Computed values

AgCuAl2Te4 in I-4 was studied in r2SCAN+rVV10, where its energy separation ΔE to the next valence band equals 0.04 eV.

Within r2SCAN+rVV10, HfCdK2Se4 in P2/m is found to have an energy separation ΔE to the next valence band of 0.76 eV.

Within r²SCAN, blödite (Na2Mg(SO4)2·4H2O) is found to have an energy separation ΔE to the next valence band of 0.00 eV.

Within r²SCAN, Mg2Fr3F7 in I4/mmm is found to have an energy separation ΔE to the next valence band of 0.00 eV.

Tl2Se5 in C2/m was studied in r2SCAN+rVV10, where its energy separation ΔE to the next valence band equals 0.44 eV.

MgMo3S4 in P-1 was studied in r²SCAN, where its energy separation ΔE to the next valence band equals 0.07 eV.

BeSrPF in P4/nmm was studied in r²SCAN, where its energy separation ΔE to the next valence band equals 0.00 eV.

Au3RbSe2 in P-3m1 was studied in r2SCAN+rVV10, where its energy separation ΔE to the next valence band equals 0.00 eV.

cubic cesium lead tribromide was studied in r2SCAN+rVV10, where its energy separation ΔE to the next valence band equals 1.73 eV.

cubic SrSnO3 in Pm-3m was studied in r²SCAN, where its energy separation ΔE to the next valence band equals 0.00 eV.

C4H8N4O2 in P-1 was studied in r2SCAN+rVV10, where its energy separation ΔE to the next valence band equals 0.02 eV.

Within r2SCAN+rVV10, Bi2CaSr2 in P-3m1 is found to have an energy separation ΔE to the next valence band of 1.02 eV.

ordered PbTe0.5Se0.25S0.25 in P2/m was studied in r2SCAN+rVV10, where its energy separation ΔE to the next valence band equals 0.03 eV.

spinel CdLu2Se4 was studied in r2SCAN+rVV10, where its energy separation ΔE to the next valence band equals 0.00 eV.

ZnBa2F6 in I4/mmm was studied in r²SCAN, where its energy separation ΔE to the next valence band equals 0.19 eV.

Within r2SCAN+rVV10, ScLiK2Br6 in Fm-3m is found to have an energy separation ΔE to the next valence band of 0.00 eV.

Within r²SCAN, WSrON2 in P1 is found to have an energy separation ΔE to the next valence band of 0.19 eV.

Within r²SCAN, BiPO4 in I41/amd is found to have an energy separation ΔE to the next valence band of 0.00 eV.

Within r2SCAN+rVV10, ordered Ba0.5Ca0.5Se in P6_3/mmc is found to have an energy separation ΔE to the next valence band of 0.36 eV.

Within r2SCAN+rVV10, Al5AgTe8 in P-42m is found to have an energy separation ΔE to the next valence band of 0.00 eV.

Within r²SCAN, Al5As3Se3 in Pmm2 is found to have an energy separation ΔE to the next valence band of 0.51 eV.

Within r²SCAN, SnAlLiO4 in Imma is found to have an energy separation ΔE to the next valence band of 0.08 eV.

CrNa3N3 in Cmc2_1 was studied in r²SCAN, where its energy separation ΔE to the next valence band equals 0.00 eV.

Within r2SCAN+rVV10, ordered Bi2Se0.5S2.5 in C2/m is found to have an energy separation ΔE to the next valence band of 0.19 eV.